DFT results

crystal	symmetry	theory	result
Sr3MoO6	C2/m	DFT-r2SCAN	effective mass of electrons along the crystallographic b axis 0.77 m₀; electron m* at 11° relative to the c axis 1.1 m₀; effective electron mass at 11° to the a* axis 3.2 m₀
BaFeF6 (barium iron fluoride)	#139	r2SCAN+U	effective mass of electrons in the (001) plane 2.7 m₀; electron mass parallel to the c-axis 1.0 m₀
In2Li3O12P3	#148	DFT-r2SCAN	effective mass of electrons in the (001) plane 0.59 m₀; electron mass parallel to the c-axis 0.56 m₀
SrGeF6	R-3	DFT-r2SCAN	effective mass of electrons in the (001) plane 0.65 m₀; electron mass parallel to the c-axis 0.63 m₀
Zn7P10 (zinc phosphide)	#43	DFT-r2SCAN	electron mass parallel to the c-axis 0.35 m₀; effective mass of electrons along the crystallographic b axis 0.64 m₀; electron effective mass along a 0.74 m₀
GeMoO5Sr	#15	r2SCAN+U	electron mass parallel to the c-axis 0.91 m₀; conduction-band effective mass along the bc-plane normal 7.0 m₀
Sc6PuO12 (scandium plutonium oxide)	#148	DFT-r2SCAN	effective mass of electrons in the (001) plane 42 m₀; electron mass parallel to the c-axis 29 m₀
BiCuOSe	#129	DFT-r2SCAN	effective mass of electrons in the (001) plane 0.20 m₀; electron mass parallel to the c-axis 2.8 m₀
CaZnIrO5	C2/c	DFT-r2SCAN	electron m* at 4° relative to the c axis 0.98 m₀; effective mass of electrons along the crystallographic b axis 3.7 m₀; effective electron mass at 4° to the a* axis 6.0 m₀
LiMn(HPO4)2	P21212	r2SCAN+U	electron mass parallel to the c-axis 1.2 m₀; effective mass of electrons along the crystallographic b axis 3.7 m₀; electron effective mass along a 4.6 m₀
Ba3ClGaSe4	#62	r2SCAN+rVV10	effective mass of electrons along the crystallographic b axis 0.50 m₀; electron effective mass along a 0.84 m₀; electron mass parallel to the c-axis 1.5 m₀
Al2Br6I2Pb	#12	r2SCAN+rVV10	electron effective mass me* at 9° from a 0.72 m₀; conduction-band effective mass at 9° from the normal to the (001) plane 1.0 m₀; effective mass of electrons along the crystallographic b axis 1.6 m₀